Simulation summary

ScTaN2 (P63/mmc) by r²SCAN → V/N 10.8 Å³ per atom
Al2 Ga2 In1 Sb5 (Imm2) by MGGAC → lowest photon energy hν with α ≥ 10 μm⁻¹ 2.498 eV, reflectivity at 589 nm 33.56 %, optical constant n at 589 nm 3.747, extinction coefficient k at 589 nm 0.152, optical constant n at 193 nm 0.977, extinction coefficient k at 193 nm 2.391